crystal; system; functional; remark; result
amorphous In-Ga-Zn oxide (In:Ga:Zn = 1:3:6); In atom (bonded to 6 O at 2.09 to 2.53 Å), defect-free, quenched sample 5; r²SCAN; "such values missed their lab check, which had only other elements; a learned potential made the glass"; "¹¹⁵In NMR quadrupolar coupling parameter C_Q 273 MHz; asymmetry parameter η of the electric field gradient tensor 0.77"
amorphous In-Ga-Zn-O (In:Ga:Zn = 5:1:6); "In atom (bonded to 6 O; 3.46 Å from the defect) at interstitial H (charge -1; as H on metal; nearest metals Zn at 1.6 Å, In at 2.6 Å, Zn at 2.7 Å, Ga at 3.1 Å and Zn at 3.1 Å)"; HSE06 on r2SCAN geometries; "such values missed their lab check, which had only other elements; a learned potential made the glass; usually not the lowest form at this charge; includes a lasting rearrangement of the glass"; ¹¹⁵In NMR quadrupolar coupling parameter C_Q -332 MHz